Calculated properties

| formula | symmetry | system | method | remark | result |
|---|---|---|---|---|---|
| MoSTe | R3m | +1.2% biaxial strain in the (0001) plane | PBE+D3(BJ) | - | lattice constant a 3.367 Å; lattice constant c 18.98 Å; density 6.830 g/cm³; mean distance to the nearest neighbour 2.525 Å; shortest distance from S to its first shell of neighbours 2.429 Å; longest distance from S to its first shell of neighbours 2.429 Å |
| Sr2TiSnO6 | P4/mmm | - | GGA-PBE | doubtful: it includes the strain energy of another functional's geometry | formation energy -2.63 eV per atom |
| tantalum titanium molybdenum sulfide (Ta2TiMoS8) | Pmm2, #25 | biaxial ε_∥ = +1%, (010) plane | r2SCAN+D3(BJ) | - | lattice constant a 3.305 Å; lattice constant b 12.14 Å; lattice constant c 5.787 Å; density 5.451 g/cm³; mean distance to the nearest neighbour 2.443 Å; shortest distance from Ta to its first shell of neighbours 2.457 Å |
| iron cobalt phosphide (FeCoP) | Amm2, #38 | - | MACE-MPA-0 (machine-learned potential) | - | lowest optical phonon at the zone centre (negative if imaginary) 62.17 cm⁻¹ |
| MnFeCoSn intermetallic | F-43m, #216 | - | r2SCAN meta-GGA | - | calculated band gap 0.00 eV |
| copper zinc oxide (CuZnO2) | P4mm, #99 | - | r2SCAN+rVV10 | - | density 5.857 g/cm³; mean distance to the nearest neighbour 1.945 Å; lattice constant a 3.823 Å; lattice constant c 3.122 Å; mean distance from the Cu site to its 4 nearest neighbours 1.926 Å |
| CdZn3SSe3 | R3m | - | PBE0@PBE | - | calculated smallest direct gap 3.021 eV |
| ordered W0.5Mo0.5Se2 | - | 2D sheet, uniaxial ΔL/L_0 = +0.75% along the in-plane direction orthogonal to a shortest lattice vector | MACE-MPA-0 (machine-learned potential) | - | energy relative to the unstrained cell 0.597 meV/atom; uniaxial stress, positive in tension 0.795 N/m |
| hcp Re | P63/mmc, #194 | - | PW91 | - | density of states within about 0.2 eV of the Fermi level 0.820 states/eV per atom |
| chromium manganese antimonide (CrMnSb2) | P-3m1, #164 | - | GGA-PBE | - | density 7.267 g/cm³; mean distance to the nearest neighbour 2.728 Å; lattice constant a 4.042 Å; lattice constant c 5.659 Å; mean distance from the Sb site to its 6 nearest neighbours 2.729 Å |
| GaN5O14 | I-4 | +4.5% biaxial strain in the (001) plane | rev-vdW-DF2 | - | energy relative to the unstrained cell 2.375 meV/atom; mean in-plane stress, positive in tension 0.980 GPa |
| rubidium copper telluride (RbCu4Te3) | P4/mmm, #123 | biaxial ε_∥ = +1.5%, (001) plane | r2SCAN meta-GGA | - | density of states within about 0.2 eV of the Fermi level 0.340 states/eV per atom; energy relative to the unstrained cell 1.065 meV/atom; mean in-plane stress, positive in tension 0.360 GPa |